Task: estimate the HSE06 on r2SCAN+rVV10 geometries result for zincblende GaN with 4.17% of the cations replaced by Mg and 4.17% of the anions by O (no applied stress, one SQS realization with cell contents Ga46Mg2N46O2) (remark: not checked against measurements).
Answer: total energy relative to the wurtzite structure 21.7 meV per formula unit

Q: What does DFT-r2SCAN give for a rocksalt (RS) Al0.75Sc0.25N supercell with substitutional doping of 8.33 Hf per 100 cations and 8.33 C per 100 anions (no applied stress, one SQS realization with cell contents Al32Sc12Hf4C4N44) (remark: the same calculation in r2SCAN+rVV10 missed its lab check)?
A: The total energy relative to the wurtzite structure is 182.7 meV per formula unit.

Task: estimate the DFT-r2SCAN result for rock-salt Al0.67Sc0.33N with 6.25% Ti substitution and 2.08% compensating cation vacancies (both per cation site) (no applied stress, one SQS realization with cell contents Al28Sc16Ti3N48) (remark: the same calculation in r2SCAN+rVV10 missed its lab check).
Answer: total energy relative to the wurtzite structure 86.6 meV per formula unit

Q: What does DFT-r2SCAN give for layered hexagonal (held flat) GaN with B on 16.7% of the cation sites (stress-free, one quasi-random Ga40B8N48 cell) (remark: not checked against measurements)?
A: The total energy relative to the wurtzite structure is 384.2 meV per formula unit.

Q: What does DFT-r2SCAN give for B-doped zinc-blende GaN (6.25% of cations replaced) (no applied stress, one SQS realization with cell contents Ga45B3N48) (remark: not checked against measurements)?
A: The total energy relative to the wurtzite structure is 12.4 meV per formula unit.

Q: What does r2SCAN+rVV10 give for Zn/Zr co-doped rocksalt GaN with 25% Zn and 25% Zr on the cation sites (no applied stress, one SQS realization with cell contents Ga24Zn12Zr12N48) (remark: this method missed its lab check)?
A: The total energy relative to the wurtzite structure is 370.3 meV per formula unit.

Task: estimate the DFT-r2SCAN result for Mg-substituted ZnO in the layered hexagonal phase, kept flat, with Mg at 66.7% cation-site occupancy (no applied stress, one SQS realization with cell contents Mg32Zn16O48) (remark: not checked against measurements).
Answer: total energy relative to the wurtzite structure -21.3 meV per formula unit

Task: estimate the HSE06 on r2SCAN+rVV10 geometries result for In-substituted AlN in the layered hexagonal phase, kept flat, with In at 25% cation-site occupancy (no applied stress, one SQS realization with cell contents Al36In12N48) (remark: not checked against measurements).
Answer: total energy relative to the wurtzite structure 333.4 meV per formula unit

Q: What does DFT-PBEsol give for Gd-doped zinc-blende Al0.67Sc0.33N (8.33% of cations replaced) (no applied stress, one SQS realization with cell contents Al28Sc16Gd4N48) (remark: not checked against measurements)?
A: The total energy relative to the wurtzite structure is 123.7 meV per formula unit.

Q: What does r2SCAN+rVV10 give for cubic (zinc blende) Al0.75Sc0.25N with 6.25 cation% substitutional Be and compensating N vacancies (2.08% of N sites) (no applied stress, one SQS realization with cell contents Al33Sc12Be3N47) (remark: not checked against measurements)?
A: The total energy relative to the wurtzite structure is 94.4 meV per formula unit.

Q: What does HSE06 on r2SCAN+rVV10 geometries give for rocksalt-structured AlN with substitutional Sc at a cation fraction of 41.7% (no applied stress, one SQS realization with cell contents Al28Sc20N48) (remark: the same calculation in r2SCAN+rVV10 missed its lab check)?
A: The total energy relative to the wurtzite structure is -10.0 meV per formula unit.

Task: estimate the HSE06 on r2SCAN+rVV10 geometries result for zinc blende ZnO with Cd on 8.33% of the cation sites (stress-free, one quasi-random Zn44Cd4O48 cell) (remark: not checked against measurements).
Answer: total energy relative to the wurtzite structure 22.8 meV per formula unit

Q: What does DFT-r2SCAN give for Yb-substituted AlN in the layered hexagonal phase, kept flat, with Yb at 16.7% cation-site occupancy (no applied stress, one SQS realization with cell contents Al40Yb8N48) (remark: not checked against measurements)?
A: The total energy relative to the wurtzite structure is 223.1 meV per formula unit.

Q: What does r2SCAN+rVV10 give for Y-substituted Al0.75Sc0.25N in the layered hexagonal phase, kept flat, with Y at 16.7% cation-site occupancy (no applied stress, one SQS realization with cell contents Al28Sc12Y8N48) (remark: not checked against measurements)?
A: The total energy relative to the wurtzite structure is 117.3 meV per formula unit.

Task: estimate the DFT (LDA) result for zinc blende AlN with Er on 33.3% of the cation sites (stress-free, one quasi-random Al32Er16N48 cell) (remark: not checked against measurements).
Answer: total energy relative to the wurtzite structure 95.5 meV per formula unit

Task: estimate the HSE06 on r2SCAN+rVV10 geometries result for zinc blende AlN with Ge on 6.25% of the cation sites and compensating vacancies on 2.08% of the cation sites (stress-free, one quasi-random Al44Ge3N48 cell) (remark: not checked against measurements).
Answer: total energy relative to the wurtzite structure 53.8 meV per formula unit

Task: estimate the DFT (LDA) result for zinc blende AlN with Zn on 4.17% of the cation sites and V on 2.08% of the cation sites (stress-free, one quasi-random Al45Zn2VN48 cell) (remark: not checked against measurements).
Answer: total energy relative to the wurtzite structure 50.5 meV per formula unit

Task: estimate the HSE06 on r2SCAN+rVV10 geometries result for rock salt GaN with Gd on 8.33% of the cation sites (stress-free, one quasi-random Ga44Gd4N48 cell) (remark: the same calculation in r2SCAN+rVV10 missed its lab check).
Answer: total energy relative to the wurtzite structure 831.6 meV per formula unit

Task: estimate the DFT-PBEsol result for Mg-doped zinc-blende ZnO (25% of cations replaced) (no applied stress, one SQS realization with cell contents Zn36Mg12O48) (remark: not checked against measurements).
Answer: total energy relative to the wurtzite structure 20.2 meV per formula unit

Task: estimate the DFT-r2SCAN result for B-doped zinc-blende AlN (16.7% of cations replaced) (no applied stress, one SQS realization with cell contents Al40B8N48) (remark: not checked against measurements).
Answer: total energy relative to the wurtzite structure 67.7 meV per formula unit

Task: estimate the DFT-r2SCAN result for rock-salt ZnO with 4.17% Sc substitution and 2.08% compensating cation vacancies (both per cation site) (no applied stress, one SQS realization with cell contents Zn45Sc2O48) (remark: the same calculation in r2SCAN+rVV10 missed its lab check).
Answer: total energy relative to the wurtzite structure 151.9 meV per formula unit

Task: estimate the HSE06 on r2SCAN+rVV10 geometries result for rocksalt-structured Ga0.75Sc0.25N with substitutional In at a cation fraction of 12.5% (no applied stress, one SQS realization with cell contents Ga30Sc12In6N48) (remark: the same calculation in r2SCAN+rVV10 missed its lab check).
Answer: total energy relative to the wurtzite structure 509.8 meV per formula unit

Q: What does DFT-PBEsol give for layered hexagonal (held flat) AlN with Sc on 33.3% of the cation sites, with the dopants filling whole columns along c (stress-free, Al32Sc16N48 cell) (remark: not checked against measurements)?
A: The total energy relative to the wurtzite structure is 70.1 meV per formula unit.

Task: estimate the DFT (LDA) result for rocksalt-structured Al0.67Sc0.33N with substitutional Ga at a cation fraction of 50% (no applied stress, one SQS realization with cell contents Ga24Sc16Al8N48) (remark: the same calculation in r2SCAN+rVV10 missed its lab check).
Answer: total energy relative to the wurtzite structure 250.7 meV per formula unit

Q: What does DFT-r2SCAN give for Y-substituted Al0.67Sc0.33N in the layered hexagonal phase, kept flat, with Y at 2.08% cation-site occupancy (no applied stress, one SQS realization with cell contents Al31Sc16YN48) (remark: not checked against measurements)?
A: The total energy relative to the wurtzite structure is 87.9 meV per formula unit.

Task: estimate the DFT-r2SCAN result for AlN held in the flat h-BN-type structure with 16.7% cation substitution by indium arranged as complete [0001] columns (Al40In8N48 supercell, cell shape and volume relaxed to zero stress) (remark: not checked against measurements).
Answer: total energy relative to the wurtzite structure 338.5 meV per formula unit

Q: What does DFT-r2SCAN give for layered hexagonal phase of Al0.75Sc0.25N containing zinc at 2.08% and silicon at 2.08% of the cation sites, constrained to stay flat (no applied stress, one SQS realization with cell contents Al34Sc12SiZnN48) (remark: not checked against measurements)?
A: The total energy relative to the wurtzite structure is 133.2 meV per formula unit.

Task: estimate the r2SCAN+rVV10 result for Ga-substituted Al0.75Sc0.25N in the layered hexagonal phase, kept flat, with Ga at 25% cation-site occupancy (no applied stress, one SQS realization with cell contents Al24Sc12Ga12N48) (remark: not checked against measurements).
Answer: total energy relative to the wurtzite structure 186.2 meV per formula unit

Q: What does DFT (LDA) give for cubic (zinc blende) GaN with 6.25 cation% substitutional Mg and compensating N vacancies (2.08% of N sites) (no applied stress, one SQS realization with cell contents Ga45Mg3N47) (remark: not checked against measurements)?
A: The total energy relative to the wurtzite structure is 10.6 meV per formula unit.

Q: What does HSE06 on r2SCAN+rVV10 geometries give for sphalerite-type GaN with Mg and Nb occupying 4.17% and 2.08% of the cation sublattice, respectively (no applied stress, one SQS realization with cell contents Ga45Mg2NbN48) (remark: not checked against measurements)?
A: The total energy relative to the wurtzite structure is 31.0 meV per formula unit.

Q: What does HSE06 on r2SCAN+rVV10 geometries give for layered hexagonal (held flat) ZnO with Li on 4.17% of the cation sites and In on 4.17% of the cation sites (stress-free, one quasi-random Zn44Li2In2O48 cell) (remark: not checked against measurements)?
A: The total energy relative to the wurtzite structure is 110.3 meV per formula unit.

Task: estimate the DFT-r2SCAN result for rocksalt-structured AlN with substitutional Sc at a cation fraction of 25% (no applied stress, one SQS realization with cell contents Al36Sc12N48) (remark: the same calculation in r2SCAN+rVV10 missed its lab check).
Answer: total energy relative to the wurtzite structure 168.0 meV per formula unit